DFT results

* isolated Cd⁰–La⁰ atom pair, lowest electronic state found, head-on collision, vs. center-of-mass energy: scalar-relativistic MP2 (remark: not checked against measurements) closest-approach distance at 3000 eV 0.530 Å
* isolated Li⁰–Nb⁰ atom pair, lowest electronic state found, head-on collision, vs. center-of-mass energy: scalar-relativistic CCSD(T) (remark: not checked against measurements) closest-approach distance at 1 eV 1.774 Å, closest-approach distance at 3 eV 1.549 Å, closest-approach distance at 10 eV 1.226 Å, closest-approach distance at 30 eV 0.980 Å, closest-approach distance at 100 eV 0.712 Å, closest-approach distance at 300 eV 0.500 Å
* isolated Nb⁰–Rh⁰ atom pair, lowest electronic state found, head-on collision, vs. center-of-mass energy: scalar-relativistic CCSD(T) (remark: not checked against measurements; less sure, as one determinant describes the pair poorly) closest-approach distance at 1 eV 1.640 Å, closest-approach distance at 3 eV 1.595 Å
* isolated Cr⁰–Y⁰ atom pair, lowest electronic state found, head-on collision, vs. center-of-mass energy: scalar-relativistic ωB97M-V (remark: not checked against measurements) closest-approach distance at 1 eV 1.920 Å, closest-approach distance at 3 eV 1.710 Å, closest-approach distance at 10 eV 1.492 Å, closest-approach distance at 30 eV 1.270 Å, closest-approach distance at 100 eV 1.022 Å, closest-approach distance at 300 eV 0.804 Å
* isolated Fe⁰–Ru⁰ atom pair, lowest electronic state found, head-on collision, vs. center-of-mass energy: scalar-relativistic PBE0 (remark: not checked against measurements) closest-approach distance at 1 eV 1.704 Å, closest-approach distance at 3 eV 1.587 Å, closest-approach distance at 10 eV 1.405 Å, closest-approach distance at 30 eV 1.223 Å, closest-approach distance at 100 eV 1.004 Å, closest-approach distance at 300 eV 0.799 Å
* isolated Ne⁰–Bi⁰ atom pair, lowest electronic state found, head-on collision, vs. center-of-mass energy: scalar-relativistic MP2 (remark: not checked against measurements) closest-approach distance at 300 eV 0.777 Å, closest-approach distance at 1000 eV 0.543 Å, closest-approach distance at 3000 eV 0.371 Å
* isolated Ca⁰–Mn⁰ atom pair, lowest electronic state found, head-on collision, vs. center-of-mass energy: scalar-relativistic LDA (remark: not checked against measurements) closest-approach distance at 1 eV 1.691 Å, closest-approach distance at 3 eV 1.552 Å, closest-approach distance at 10 eV 1.354 Å, closest-approach distance at 30 eV 1.147 Å, closest-approach distance at 100 eV 0.898 Å, closest-approach distance at 300 eV 0.691 Å
* isolated Kr⁰–Sb⁰ atom pair, lowest electronic state found, head-on collision, vs. center-of-mass energy: scalar-relativistic MP2 (remark: not checked against measurements) closest-approach distance at 1000 eV 0.686 Å, closest-approach distance at 3000 eV 0.4812 Å
* isolated Lu⁰–Tl⁰ atom pair, lowest electronic state found, head-on collision, vs. center-of-mass energy: scalar-relativistic ωB97M-V (remark: not checked against measurements; lacks spin-orbit coupling, which matters here) closest-approach distance at 1 eV 2.258 Å, closest-approach distance at 3 eV 2.107 Å, closest-approach distance at 10 eV 1.852 Å, closest-approach distance at 30 eV 1.576 Å, closest-approach distance at 100 eV 1.270 Å
* isolated Br⁰–Cs⁰ atom pair, lowest electronic state found, head-on collision, vs. center-of-mass energy: scalar-relativistic MP2 (remark: not checked against measurements) closest-approach distance at 1 eV 2.170 Å, closest-approach distance at 3 eV 2.077 Å, closest-approach distance at 10 eV 1.868 Å, closest-approach distance at 30 eV 1.582 Å, closest-approach distance at 100 eV 1.245 Å, closest-approach distance at 300 eV 0.950 Å
* isolated K⁰–Co⁰ atom pair, lowest electronic state found, head-on collision, vs. center-of-mass energy: scalar-relativistic LDA (remark: not checked against measurements) closest-approach distance at 1 eV 1.632 Å, closest-approach distance at 3 eV 1.509 Å, closest-approach distance at 10 eV 1.332 Å, closest-approach distance at 30 eV 1.133 Å, closest-approach distance at 100 eV 0.890 Å, closest-approach distance at 300 eV 0.690 Å
* isolated C⁰–Rh⁰ atom pair, lowest electronic state found, head-on collision, vs. center-of-mass energy: scalar-relativistic PBE0 (remark: not checked against measurements) closest-approach distance at 1000 eV 0.4053 Å, closest-approach distance at 3000 eV 0.2616 Å
* an isolated pair of neutral Na and Ti atoms, lowest electronic state found, head-on collision, by centre-of-mass energy: scalar-relativistic ωB97M-V (remark: not checked against measurements) closest-approach distance at 1000 eV 0.4104 Å, closest-approach distance at 3000 eV 0.254 Å
* isolated Xe⁰–Ta⁰ atom pair, lowest electronic state found, head-on collision, vs. center-of-mass energy: scalar-relativistic ωB97M-V (remark: not checked against measurements; lacks spin-orbit coupling, which matters here) closest-approach distance at 1 eV 2.531 Å, closest-approach distance at 3 eV 2.235 Å, closest-approach distance at 10 eV 1.916 Å, closest-approach distance at 30 eV 1.617 Å, closest-approach distance at 100 eV 1.292 Å
* isolated Li⁰–B⁰ atom pair, lowest electronic state found, head-on collision, vs. center-of-mass energy: scalar-relativistic LDA (remark: not checked against measurements) closest-approach distance at 1 eV 1.347 Å, closest-approach distance at 3 eV 1.197 Å, closest-approach distance at 10 eV 0.913 Å, closest-approach distance at 30 eV 0.629 Å, closest-approach distance at 100 eV 0.4097 Å, closest-approach distance at 300 eV 0.2518 Å
* isolated Cu⁰–Os⁰ atom pair, lowest electronic state found, head-on collision, vs. center-of-mass energy: scalar-relativistic PBE0 (remark: not checked against measurements) closest-approach distance at 300 eV 0.866 Å, closest-approach distance at 1000 eV 0.653 Å, closest-approach distance at 3000 eV 0.4799 Å
* isolated Na⁰–Y⁰ atom pair, lowest electronic state found, head-on collision, vs. center-of-mass energy: scalar-relativistic ωB97M-V (remark: not checked against measurements) closest-approach distance at 1 eV 2.385 Å, closest-approach distance at 3 eV 1.985 Å, closest-approach distance at 10 eV 1.603 Å, closest-approach distance at 30 eV 1.288 Å, closest-approach distance at 100 eV 0.950 Å, closest-approach distance at 300 eV 0.700 Å
* isolated Tc⁰–Rh⁰ atom pair, lowest electronic state found, head-on collision, vs. center-of-mass energy: scalar-relativistic MP2 (remark: not checked against measurements; far from CCSD(T), as second order isn't enough) closest-approach distance at 1 eV 1.613 Å, closest-approach distance at 3 eV 1.570 Å, closest-approach distance at 10 eV 1.476 Å, closest-approach distance at 30 eV 1.330 Å
* isolated Na⁰–Se⁰ atom pair, lowest electronic state found, head-on collision, vs. center-of-mass energy: scalar-relativistic ωB97M-V (remark: not checked against measurements) closest-approach distance at 1000 eV 0.454 Å, closest-approach distance at 3000 eV 0.2992 Å
* isolated Mg⁰–La⁰ atom pair, lowest electronic state found, head-on collision, vs. center-of-mass energy: scalar-relativistic r2SCAN (remark: not checked against measurements; r2SCAN's free La atom has a configuration that isn't the lowest in CCSD(T)) closest-approach distance at 1 eV 2.359 Å, closest-approach distance at 3 eV 2.105 Å, closest-approach distance at 10 eV 1.744 Å, closest-approach distance at 30 eV 1.423 Å, closest-approach distance at 100 eV 1.053 Å
* isolated Ga⁰–I⁰ atom pair, lowest electronic state found, head-on collision, vs. center-of-mass energy: scalar-relativistic LDA (remark: not checked against measurements) closest-approach distance at 1 eV 1.848 Å, closest-approach distance at 3 eV 1.777 Å, closest-approach distance at 10 eV 1.620 Å, closest-approach distance at 30 eV 1.401 Å, closest-approach distance at 100 eV 1.125 Å, closest-approach distance at 300 eV 0.891 Å
* isolated Ar⁰–Ag⁰ atom pair, lowest electronic state found, head-on collision, vs. center-of-mass energy: scalar-relativistic r2SCAN (remark: not checked against measurements) closest-approach distance at 1000 eV 0.577 Å, closest-approach distance at 3000 eV 0.3923 Å
* isolated Se⁰–Pb⁰ atom pair, lowest electronic state found, head-on collision, vs. center-of-mass energy: scalar-relativistic PBE0 (remark: not checked against measurements) closest-approach distance at 300 eV 0.953 Å, closest-approach distance at 1000 eV 0.707 Å, closest-approach distance at 3000 eV 0.516 Å
* isolated Sr⁰–Te⁰ atom pair, lowest electronic state found, head-on collision, vs. center-of-mass energy: scalar-relativistic PBE0 (remark: not checked against measurements) closest-approach distance at 1 eV 2.168 Å, closest-approach distance at 3 eV 2.070 Å, closest-approach distance at 10 eV 1.862 Å, closest-approach distance at 30 eV 1.578 Å, closest-approach distance at 100 eV 1.245 Å, closest-approach distance at 300 eV 0.955 Å
* isolated Y⁰–Xe⁰ atom pair, lowest electronic state found, head-on collision, vs. center-of-mass energy: scalar-relativistic CCSD(T) (remark: not checked against measurements) closest-approach distance at 3000 eV 0.501 Å
* an isolated pair of neutral He and Xe atoms, lowest electronic state found, head-on collision, by centre-of-mass energy: scalar-relativistic Hartree-Fock (remark: the same calculation in r2SCAN missed its lab check on noble gases' repulsion below 80 eV) closest-approach distance at 1 eV 2.197 Å, closest-approach distance at 3 eV 1.842 Å, closest-approach distance at 10 eV 1.424 Å, closest-approach distance at 30 eV 1.038 Å, closest-approach distance at 100 eV 0.722 Å, closest-approach distance at 300 eV 0.4869 Å
* an isolated pair of neutral S and Cr atoms, lowest electronic state found, head-on collision, by centre-of-mass energy: scalar-relativistic PBE0 (remark: not checked against measurements) closest-approach distance at 1 eV 1.607 Å, closest-approach distance at 3 eV 1.536 Å, closest-approach distance at 10 eV 1.378 Å, closest-approach distance at 30 eV 1.168 Å, closest-approach distance at 100 eV 0.908 Å, closest-approach distance at 300 eV 0.693 Å
* isolated Be⁰–Sn⁰ atom pair, lowest electronic state found, head-on collision, vs. center-of-mass energy: scalar-relativistic MP2 (remark: not checked against measurements) closest-approach distance at 1000 eV 0.3685 Å, closest-approach distance at 3000 eV 0.230 Å
* an isolated pair of neutral Ni and Ge atoms, lowest electronic state found, head-on collision, by centre-of-mass energy: scalar-relativistic MP2 (remark: not checked against measurements; far from CCSD(T), as second order isn't enough) closest-approach distance at 1 eV 1.525 Å, closest-approach distance at 3 eV 1.482 Å, closest-approach distance at 10 eV 1.373 Å, closest-approach distance at 30 eV 1.209 Å
* an isolated pair of neutral H and Sr atoms, lowest electronic state found, head-on collision, by centre-of-mass energy: scalar-relativistic Hartree-Fock (remark: not checked against measurements) closest-approach distance at 1 eV 1.514 Å, closest-approach distance at 3 eV 1.359 Å, closest-approach distance at 10 eV 1.074 Å, closest-approach distance at 30 eV 0.782 Å, closest-approach distance at 100 eV 0.519 Å, closest-approach distance at 300 eV 0.3211 Å
* isolated Ne⁰–P⁰ atom pair, lowest electronic state found, head-on collision, vs. center-of-mass energy: scalar-relativistic LDA (remark: not checked against measurements) closest-approach distance at 1 eV 2.045 Å, closest-approach distance at 3 eV 1.641 Å, closest-approach distance at 10 eV 1.258 Å, closest-approach distance at 30 eV 1.005 Å, closest-approach distance at 100 eV 0.770 Å, closest-approach distance at 300 eV 0.569 Å
* an isolated pair of neutral Li and Mo atoms, lowest electronic state found, head-on collision, by centre-of-mass energy: scalar-relativistic LDA (remark: not checked against measurements) closest-approach distance at 1000 eV 0.3158 Å, closest-approach distance at 3000 eV 0.1822 Å